Simulation summary

At the LAK on r2SCAN geometries level, Pmc21 MgZnO2 doped with 2.6×10^21 cm^-3 Sb on Mg sites (12.5% substitution) (ordered alloy host, neutral periodic dopants, undoped r2SCAN lattice kept, Wyckoff site symmetry m, no SOC) (remark: not checked against measurements; the host is distorted throughout the cell; another form is close in energy, and other methods may prefer it) shows a calculated mean energy of the majority-spin Sb p level in the gap (above the valence band edge) of 2.96 eV, a calculated bottom of the majority-spin Sb p level in the gap (above the valence band edge) of 2.89 eV, a calculated top of the majority-spin Sb p level in the gap (above the valence band edge) of 3.02 eV, a filling of the majority-spin Sb p level in the gap of 100 % and a share on Sb of the majority-spin Sb p level in the gap of 51 %.